- Y₃ZrO in Pm3̄m: r2SCAN meta-GGA calculated electronic band gap 0.00 eV
- Au₂CdI₄ in P4̄2m: TASK electron effective mass m* 0.27 m0
- Pd₂AuSn in Fm3̄m: r2SCAN meta-GGA crystallographic density Dx 12.99 g/cm³, mean distance to the closest neighbouring atom 2.800 Å, unit-cell edge length a 6.465 Å, average of the 8 shortest interatomic distances from the Au site 2.800 Å
- MgY₃O in Pm3̄m: HSE06 hybrid DFT (remark: without LO-TO splitting) maximum zone-center phonon frequency (no LO-TO splitting) 350 cm⁻¹
- iron dioxide in P4₂nm: r2SCAN meta-GGA total magnetic moment per atom 0.00 μB/atom
- Rb3AuSeS in R3c: r2SCAN meta-GGA electron effective mass m* 0.45 m0
- Mg2ZnN2 in I4/mmm: SevenNet-l3i5+D3(BJ) (machine-learned potential) mean atomic volume 11.9 Å3/atom
- RbIF in I4/mmm: r2SCAN meta-GGA softest optical mode frequency at q = 0 (negative if unstable) 36.49 cm⁻¹